Calculated properties

With DFT-PBEsol, we obtain for NbWMo in Fmm2 a volume of 16.1 A^3/atom.